When the short-circuited TiN(111)/wz-Al0.67Sc0.33N(0001)/TiN(111) heterostructure with each electrode terminated by its Ti plane (8 cation planes thick, ordered alloy with zigzag chains of the rarer cation, rock-salt TiN strained to fit the film, abrupt single-domain model, with Hf in place of all the outermost cations at its top interface, polarized toward the top interface, at the interface that the polarization points away from) is calculated with r²SCAN+rVV10 (remark: not checked against measurements; the electrode is strained by up to 5.6%), the number of contacts per unit area between film N and electrode Ti atoms is 25.3 per nm², the shortest N(film)–Ti(electrode) distance is 2.25 Å, the average N(film)–Ti(electrode) contact distance is 2.31 Å, the number of contacts per unit area between film Al and electrode Ti atoms is 14.5 per nm², the shortest Al(film)–Ti(electrode) distance is 2.63 Å and the average Al(film)–Ti(electrode) contact distance is 2.86 Å. We ran HSE06 + one-dimensional multiphonon theory on titanium at the aluminum position (TiAl) in wurtzite AlN in P6_3mc (total magnetic moment 1 μB for q = 0 and 2 μB for q = -1) (remark: such values missed their lab check badly, and real capture can be far faster) and found that its direct non-radiative multiphonon capture cross-section for electrons at 300 K, defect initially in charge state 0 is 1.2e-16 cm², its direct non-radiative multiphonon capture cross-section for electrons at 150 K, defect initially in charge state 0 is 1.7e-16 cm², its direct non-radiative multiphonon capture cross-section for electrons at 450 K, defect initially in charge state 0 is 8.6e-17 cm², its direct multiphonon rate coefficient for electron capture at T = 300 K into the defect with initial charge q = 0 is 2.5e-09 cm³/s and its local Arrhenius activation energy of the electron-capture cross-section σn at about 300 K, trap charge 0 before capture is -0.02 eV. When the reaction of the NH2O⁻ anion with SiH(GeH3)2–GeH3 (model compound for SiGe) that cleaves the Si–Ge linkage in water (explicit solvation by 3 further H2O, 1 mol dm⁻³ etchant, by an associative mechanism) is calculated with r²SCAN-D4/SMD//B3LYP-D4 (remark: this method missed its lab check; the change with temperature is unreliable; ωB97M-V's barriers for Ge and SiGe are far above those from measured etch rates), the log10 of the reaction rate per bond in 1/s from the Eyring equation at 80 °C with 1 M etchant is 2.4. We ran r²SCAN+rVV10//rev-vdW-DF2 on conversion of surface-bound Rh(N,N′-dimethylacetamidinato)(CO)2 into Rh(CH3NC(CH3)NCH2)(CO)2* and an adsorbed H atom on a (111) rhodium surface with a coadsorbed NH layer of 5.7 per nm² (1.57 nm² cell, Me-amd: N,N'-dimethylacetamidinate) (remark: the same calculation in rev-vdW-DF2 missed its lab check on clean surfaces' barriers; the slab's lower magnetic state isn't used) and found that its activation energy from the adsorbed reactant is 0.63 eV, its transition-state energy referenced to the vapour-phase reactant is -2.22 eV and its ΔEa,app (covered − clean), with gas-phase reference states is 1.18 eV. When the Ir(cod)Cp/purge/H2O/purge cycle for thermal ALD of Ir on Ir(100) (doses: 10 Pa for 2 s then 100 Pa for 10 s, with 5 s purges, cod: 1,5-cyclooctadiene) is calculated with a mean-field microkinetic model on rev-vdW-DF2 (worse than guessing on published processes) (remark: this model missed its lab check; the model has no sink for the precursor's carbon, so any that stays limits growth; self-limited growth), the net areal density of Ir atoms added per cycle at 300 °C is 1.7 atoms/nm² and the net areal density of Ir atoms added per cycle at 400 °C is 1.5 atoms/nm². When the band of the O-H stretch of weakly hydrogen-bonded OH bonded to Ga (one mode per cell) at the reacting site before the step O-H* + AlMe3 → O-AlMe2* + CH4 on amorphous InGaZnO4 with 6.9 OH per nm² (1.2 nm² cell) is calculated with rev-vdW-DF2 (remark: not checked against measurements; one small patch, and a learned potential made the glass), the out-of-plane IR intensity per cell is 5.8 km/mol. We ran r²SCAN on Zr at an Ru site in a-Ru70Ta30 (mean across local environments, one per site) (remark: not checked against measurements; a learned potential made the glass; some hops differ from the host atom's; only 2 sites gave a value; sites were chosen for an easy hop of the host's atom) and found that its binding energy to a neighboring Ru vacancy (positive = attractive) is 0.96 eV. When CHCHCHCHCCHCH* on NiSi(010) (Ni/Si termination, cell with b < a < c) is calculated with rev-vdW-DF2, the shortest C–Si bond length between adsorbate and surface is 1.87 Å and the maximum C-C bond length within the adsorbate is 1.49 Å. When outward diffusion of N at the Al-terminated θ-CuAl2(001) surface (the most weakly bound atom of an adsorbed layer of 9.6 N atoms/nm² (7 per cell), with the others left on the surface, from its most stable site 2.15 to 5 Å deep to that up to 2.15 Å deep) is calculated with rev-vdW-DF2 (remark: not checked against measurements; the layer reconstructs the surface, and other reconstructions may be lower; a whole plane shifted sideways, so it may depend on the slab's size; metastable, as a structure with another adatom moved lies lower; a lower minimum on the inner side makes the barrier from there higher; the saddle leads to a state with another adatom moved), the overall ΔE‡ (no ZPE correction) is 1.20 eV, the barrier zero-point correction ΔZPE is -0.03 eV and the frequency factor at 300 °C is 9.4e+12 s⁻¹. When V_In near the Al2O3/In-terminated InP(001) interface (1.2 Å deep in InP, measured from interface 1 (upper cation-terminated (001) face of InP against Al2O3), 2 O + 2 P neighbours) is calculated with HISS (remark: one site in one model; includes a wider rearrangement of the stack; not converged with the cell's size; the same calculation in HSE06 missed its lab check), the trap energy ET − EV for the +1/-1 transition, with respect to the InP valence band is 1.36 eV. We ran r²SCAN on calcium and tantalum co-doped tetragonal-phase HfO2 (P42/nmc), at 6.25% and 12.5% of cation sites, respectively (fully relaxed, single Hf26Ta4Ca2O64 SQS) (remark: not checked against measurements; the tetragonal cell is distorted, and is tetragonal only on average) and found that its tr(ε∞)/3 is 4.66. We ran HSE06//r²SCAN+rVV10 on HBr-adsorbed β-Si3N4(10-10) (3.0 molecules/nm², initially bare) (1.32 nm² slab cell) (remark: a rebuilt layer, which a real surface needn't reach) and found that its surface-modification-induced change in vacuum level relative to the electrostatic potential at the slab center is -0.50 eV. We ran HSE on Be on Si's site next to interstitial F in 4H-SiC in P63mc (in its lowest form at each charge) (remark: not checked against measurements) and found that its minimum principal component of the elastic dipole tensor, charge state -1, Fermi level at the valence band maximum (positive for expansion) is 1.1 eV, its middle eigenvalue of the elastic dipole tensor, charge state -1, EF at the valence band maximum (positive for lattice expansion) is 3.6 eV and its elastic dipole tensor, max. principal value (q = -1, EF at VBM, > 0 for expansion) is 30.1 eV. We ran r²SCAN+rVV10 on the etch step *GaBr2 + Br2(g) → *GaBr2-Br + Br (on 1 P), where Br is shared with Ga (Br2 splitting its Br-Br bond; once the site has reacted with 2 Br2) on unpassivated GaP(110) surface (A_cell = 1.25 nm²) (remark: its k-points omit Γ, so the gap may be too wide; the molecule first splits at other atoms; the saddle covers only a later part of the step) and found that its calculated electronic band gap of the thin slab in the transition structure, with surface states included is 1.87 eV. We ran HSE on antimony at a substitutional site (SbC) in cubic diamond (C) (charge 0, spin 1/2, about C3v symmetry, nucleus: C with 4 C at 1.54 Å, 4.65 Å from the atom with the most spin, mean of 3 alike) (remark: the cell is far too small for this state) and found that its smallest-magnitude principal value of the ¹³C hyperfine tensor is 35.5 MHz, its intermediate-magnitude principal value of the ¹³C hyperfine tensor is 35.6 MHz, its largest-magnitude principal value of the ¹³C hyperfine tensor is 36.1 MHz and its core contribution to A_iso(¹³C) is 1.01 MHz. When an O atom (bonded to 4 Zn; 3.17 Å from the defect) at an O vacancy holding one H (charge -1; as H on metal; the missing O was bonded to 4 Zn; nearest metals Zn at 1.7 Å, Zn at 1.8 Å, Zn at 1.9 Å, Zn at 2.1 Å and Zn at 3.2 Å) in non-crystalline In-Zn oxide of metal composition In:Zn = 1:5 is calculated with r²SCAN (remark: such values missed their lab check; a learned potential made the glass; it may ionize in a larger cell; metals trap two of the electrons, and in HSE06 such forms are almost never as stable as charge +1; the sign means little, as η is near 1), the nuclear quadrupole coupling constant C_Q of ¹⁷O is -1.50 MHz and the quadrupolar asymmetry parameter ηQ is 0.93. We ran RPBE//r²SCAN+rVV10 on the ligand transfer F* + SnCl4 → Cl* + SnFCl3, which hands Cl to a top Sc atom (originally bonded to 5 F) on ScF3(100) (5-fold-coordinated site) (1.62 nm² slab cell) (remark: r2SCAN+rVV10 missed its lab check on barriers; no saddle was found) and found that its energy barrier from the adsorbed state is 0.39 eV and its overall barrier including desorption (largest rise from any state to a later one) is 0.63 eV. We ran rev-vdW-DF2 with HSE06 band edges on a gold atom occupying a cerium lattice site in ceria (CeO2) (each chemical potential set to the energy per atom of the pure element) (remark: not checked against measurements) and found that its defect formation energy at mid-gap is 12.00 eV and its defect charge state q (EF at midgap) is -1 e. We ran HSE on the nitrogen–tantalum complex (NO–TaZr) in monoclinic ZrO2 (charge -1, spin 1/2, on the O site with 4 Zr at a mean 2.21 Å, about C1 symmetry, nucleus: O with 1 Ta at 2.13 Å and 3 Zr at 2.19 to 2.28 Å, 2.13 Å from the atom with the most spin) and found that its principal component of A(¹⁷O) with the smallest absolute value is 5.41 MHz, its ¹⁷O principal hyperfine coupling constant (middle by magnitude) is 6.97 MHz, its ¹⁷O principal hyperfine coupling constant (largest in magnitude) is -8.08 MHz and its core-polarization contribution to the ¹⁷O isotropic hyperfine coupling constant is 2.16 MHz. When polar o-phase HfO2 (Pca21, No. 29) with S at an anion-site fraction of 1.56% (uniform P → −P switching, O through the cation planes via Pbcm, unstressed Hf32O63S cell) is calculated with HSE06 on r²SCAN+rVV10 geometries, the calculated band-gap energy (at the transition state) is 5.0 eV. We ran DD-PBE0 on HSE06 geometries on iridium at the zinc position (IrZn) in zincite (ZnO) (charge 0, spin 3/2, about C3v symmetry, nucleus: O with 4 Zn at 1.96 to 1.98 Å, 5.02 Å from the atom with the most spin, mean of 6 alike) (remark: the sign means little, as η is near 1) and found that its electric quadrupole interaction constant eQV_zz/h of O-17 is 0.17 MHz. When a rearranged form of fluorinated α-Al2O3(1-102), with terminal F and bridging F, after adsorbing 6.6 HF per nm² (1.22 nm² cell) is calculated with r²SCAN+rVV10 (remark: a rebuilt layer, which a real surface needn't reach), the surface-modification-induced change in vacuum level relative to the electrostatic potential at the slab center is -0.49 eV. When N on O's site next to interstitial H in bixbyite In2O3 in Ia-3 (net spin 1 μB at charge +3 and 0 μB at charge +2, in a metastable form at charge +3) is calculated with HSE (remark: it has rearranged away from the named sites; one charge is never the lowest (negative U); the pair isn't bound at some charges; one vibration describes it poorly; the host also self-traps holes; such barriers missed their lab check, and real ones can be far lower), the classical hole-capture energy barrier from the crossing of the configuration-coordinate curves, initial charge +2 is 0.10 eV and the Marcus barrier for hole capture in charge state +2 is 0.09 eV. We ran PBE0-D3(BJ)//ωB97X-D3(BJ) on the reactant complex of the gas-phase ligand exchange Al(C2H5)2(CH3) + Al(CH3)3 → Al(C2H5)(CH3)2 + Al(C2H5)(CH3)2 (singlet state) (remark: not checked against measurements) and found that its H(298 K) − ΣH(free reactants, 298 K) is -99.0 kJ mol⁻¹.